First-principles data

(1 0 0) GaIn2As3 surface in I-4m2, 6.2-Å-thick slab by PBEsol+D3 → CBM depth below vacuum 4.64 eV